Bi2Te3 (R-3m); HSE06@PBE; theoretical minimum direct energy gap 0.515 eV; vs expt.: smallest direct gap 0.18 eV
Ba2FeTeO6 (Fm-3m, cubic); PET-OMat-S (machine-learned potential); mean atomic volume 14.2 Å3/atom
GaAl3N4 (Pm); PBE+D4; m_e* 0.28 m₀
Co2PtPd (P4mm, tetragonal), -3.6% isotropic strain within the (110) plane; r²SCAN+rVV10; DOS within ~0.4 eV of E_F 0.814 states/eV per atom; spin polarization ratio near the Fermi energy -66.25 %; maximum local spin moment 2.206 μB
NbVAsP (Imm2, orthorhombic); DFT (PBE); DOS within ~0.2 eV of E_F 0.331 states/eV per atom; mean carrier speed at the Fermi energy 2.526 10⁵ m/s
GeHf2C2Sn (P3m1); PET-MAD-S 1.6 (machine-learned potential); bulk modulus B 113 GPa
TaSiC2 (P3m1); DFT (PBEsol); mean atomic volume 12.2 Å3/atom
ScAuGa (P63mc), +0.8% biaxial strain in the (0001) plane; PET-MAD-S 1.6 (machine-learned potential); mean atomic volume 18.5 Å3/atom
Li2TaNbO6 (P4mm); DFT (PBE); elastic constant C33 131.2 GPa; elastic constant C44 38.45 GPa
brookite (titanium dioxide), +1.6% isotropic strain within the (010) plane; GFN1-xTB (tight binding); theoretical VBM–CBM gap 2.08 eV; vs expt.: unstrained TiO2 (brookite, Pbca): band gap 3.2 eV
Ge2N2O (Cmc2_1, orthorhombic), under uniaxial strain of +3% in the [010] direction; HSE06@PBE; theoretical VBM–CBM gap 4.04 eV
Sr2BN2Br (R-3m, rhombohedral), (0001) in-plane biaxial strain of -3%, no out-of-plane cell relaxation; DFT (PBEsol); average nearest-neighbor distance 2.015 Å; shortest bond length from Br to its first coordination sphere 3.183 Å; longest Br–neighbour distance in the first coordination sphere 3.183 Å